DFT results

amorphous Ga-Zn-O with Ga:Zn = 1:5, O atom (bonded to 3 Zn; 2.81 Å from the defect) at an O vacancy holding two H (charge +2; as one H on metal and a hydroxyl; the missing O was bonded to 1 Ga and 3 Zn; nearest metals Ga at 1.8 Å, Zn at 1.9 Å, Zn at 2.5 Å, Ga at 3.2 Å and Zn at 3.2 Å) by r2SCAN (remark: such values missed their lab check; a learned potential made the glass) -> ¹⁷O NMR quadrupolar coupling parameter C_Q 3.31 MHz, η_Q 0.32
C dangling bond (backed by three Si, a C adatom over a second-layer C) with added NH2 near the interface of SiO2 on the polar faces of 4H-SiC, 0.4 Å into the amorphous SiO2 from interface 1, the Si face, (0001), of 4H-SiC against SiO2 by r2SCAN (remark: one site in one model; the passivant also bonds to other atoms; the defect moves or rebonds away from this site; this method missed its lab check) -> N-H bond distance, charge state +1 1.023 angstrom, harmonic N-H stretch wavenumber, charge state +1 3375 cm^-1, anharmonic N-H stretch wavenumber, charge state +1 3200 cm^-1, harmonic N–²H stretching frequency, charge state +1 2466 cm^-1, anharmonic N-deuterium stretching vibrational frequency in the +1 charge state 2373 cm^-1
zinc-blende ZnS(110) at 1 ML H₂S (one per top Zn), a third of it split into SH and H, O atom (in HO2; bonded to H and O; donating an H bond to S) of reacted O3 (split into HO2 (with H from the slab, on S) and HOS (with SH from the slab, on Zn)), coverage 0.82 per nm² by PBEsol ΔSCF on r²SCAN+rVV10 geometries (remark: not checked against measurements; the surface is metastable, as it has a lower form; other products may be lower; less sure, as electrons probably drifted into a level that the hole pulls down) -> core-level O 1s binding-energy shift relative to O bonded to 2 O in gaseous O₃ -9.49 eV
Se-site-doped 2H-MoSe₂ (P63/mmc) with an atomic ratio P/(Se + P) of 1% (3.2×10²⁰ cm⁻³), bulk layered crystal, periodic array of neutral dopants, at the undoped r2SCAN+rVV10 lattice, no spin-orbit coupling by r²SCAN on r²SCAN+rVV10 geometries (remark: not checked against measurements; the mass is rough, as the band is strongly mixed) -> band velocity at the Fermi surface normalized to the undoped band's (corrected for the dopant array's band folding) 0.89
amorphous In-Ga-Zn oxide (In:Ga:Zn = 1:1:2), Zn atom (bonded to 5 O; to 4 O without the defect; 3.70 Å from the defect) at an O vacancy holding one H (charge -1; as H on metal; the missing O was bonded to 1 Ga and 2 Zn; nearest metals Zn at 1.6 Å, Ga at 1.7 Å, Zn at 2.1 Å, Zn at 3.2 Å and Ga at 3.3 Å) by HSE06 on r²SCAN geometries (remark: such values missed their lab check; a learned potential made the glass; it may ionize in a larger cell; metals trap two of the electrons, and in HSE06 such forms are almost never as stable as charge +1) -> C_Q(⁶⁷Zn) 9.6 MHz
metallic silver (Fm3̄m, no. 225), Ir_Ag at the (111) CTB by PBEsol on rescaled r²SCAN geometries (VASP) (remark: not checked against measurements) -> segregation energy at the site closest to the fault plane (negative = bound) 0.042 eV, segregation energy at the lowest-energy site near the fault (negative = bound) 0.024 eV
amorphous Ga-Zn-O with Ga:Zn = 1:1, O atom (bonded to 2 Ga and 1 Zn; 1.61 Å from the defect) at interstitial H (charge -1; as a hydroxyl; nearest metals Zn at 2.2 Å, Zn at 2.4 Å, Ga at 2.5 Å, Ga at 3.0 Å and Ga at 3.0 Å) by r2SCAN (remark: such values missed their lab check; a learned potential made the glass; metals trap two of the electrons; includes a lasting rearrangement of the glass) -> ¹⁷O NMR quadrupolar coupling parameter C_Q -3.79 MHz, η_Q 0.18
(0001) surface of β-Si₃N₄ bearing 6.0 NH₂ and 6.0 NH per square nanometer, band of the Mo-N stretch of N bonded to Mo and Si (mixed with the Si-N stretch of N bonded to Mo and Si; twist of NH2 bonded to two Si; one mode per cell) at the reacting site after the step N-H* + MoF6 → N-MoF5* + HF, 1.5 nm² cell by r²SCAN+rVV10 (remark: such values missed their lab check in r2SCAN+rVV10; other bonds also changed, which the equation doesn't show; the product may have lower forms) -> harmonic frequency ω 1107 cm^-1
bare RuAl(110), surface Ru atom (bonded to 6 Al and 4 Ru, and to 2 C and Ni of the adsorbate; 0.2 Å above the adsorbate-free surface's top heavy atom; one of 2 alike) beside intact adsorbed NiCp2, coverage 1.00 per nm² by RPBE ΔSCF on r²SCAN+rVV10 geometries (remark: its lab check passed, but had no case like this; partly dissociated, with a bond stretched by over 18%) -> Ru 3d5/2 BE shift from the substrate signal 0.27 eV
vapor-phase ligand metathesis of NbH₃Cl₂ with BH₃ giving NbH₄Cl and BH₂Cl by ωB97X-D3(BJ) -> R_Nb–Cl (reacting bond in reactant 1) 2.26 angstrom, Mayer bond order of the reacting Nb-Cl bond in the first reactant 1.11, Nb partial charge in the first reactant (Hirshfeld scheme) 0.62 e, second reactant's reacting B–H bond length 1.20 angstrom, Mayer bond order in reactant 2 of the B–H bond involved in the reaction 0.98, Hirshfeld partial charge on the B atom of the second reactant 0.18 e
shorted capacitor of monoclinic (P21/c) Hf0.5Zr0.5O2 (001) between Ni(001) electrodes, 8 cation planes thick, ordered alloy, clamped to the polar phase's lattice, twofold axis a along the polar phase's long axis, fcc Ni strained to fit the film, abrupt single-domain model, planes counted from an interface, mean of both sides by r²SCAN+rVV10 (remark: not checked against measurements) -> mean Bader charge per cation in cation plane 1 2.50 e, mean Bader charge per cation in cation plane 2 2.66 e, mean Bader charge per cation in cation plane 3 2.66 e, mean Bader charge per cation in cation plane 4 2.66 e
pristine aluminum (111) substrate, C atom (in CH2O; bonded to 2 H and O, and to Al of the surface) of the adsorbed product of the step OMe* → H2C=O* + H* (earlier: OMe is adsorbed alone), coverage 0.91 per nm² by RPBE ΔSCF on r²SCAN+rVV10 geometries (remark: not checked against measurements; the product may have lower forms) -> core-level C 1s binding-energy shift (relative to C bonded to 3 H and O in gaseous MeOH, after adding the adsorbate-free surface's work function) -3.62 eV
columbium (Im3̄m, no. 229), Nb-site In impurity at the edge dislocation (b = 1/2⟨111⟩), Burgers vector 1/2⟨111⟩, line along ⟨112⟩, glide plane (110), one defect per 8.0 Å of line by PBEsol -> shortest interatomic distance to In at the core 2.87 angstrom, Löwdin Q(In), core site -0.78 e, distance of the lowest-energy site from the dislocation core centre 1.9 angstrom, excess Voronoi volume of its most stable site in the clean dislocation core 12.2 %
gallium monoarsenide, O_{As}–Zn_{Ga} complex, in its lowest form at each charge by HSE06 -> minimum principal component of the elastic dipole tensor for q = 0 (positive = expansive) -10.4 eV, middle principal value of the elastic dipole tensor P_ij at q = 0 (positive = expands the crystal) -10.4 eV, largest principal value of the elastic dipole tensor in charge state 0 (positive for lattice expansion) -1.4 eV
AbC/BcA-stacked ZrSSe over ZrS₂ (Se, Zr and S planes from the bottom up), sites lettered from the bottom, anions in capitals, strained to a common lattice by HSE06-D3(BJ) on r²SCAN+rVV10 geometries (remark: not checked against measurements; sensitive to the layer spacing, which this method didn't relax) -> E − E(AbC AbC) 37.76 meV per unit cell
the reaction chd* → cyclo[CH2CHCHCHCHCH]* + H* on Ru(0001) precovered with 0.6 cymene per nm², 1.59 nm² cell, chd: 1,3-cyclohexadiene, cymene: p-cymene by rev-vdW-DF2 (remark: this method missed its lab check on clean surfaces' barriers; any barrier to entering the layer is left out; the top lies below the separated reactants or products) -> TS energy vs. gas-phase reactant -2.21 eV